Simulation summary

PBEsol run on Mo6NS11Se12Ta6, two-dimensional structure finished: DOS near EF (about ±0.4 eV) = 0.523 states/eV per atom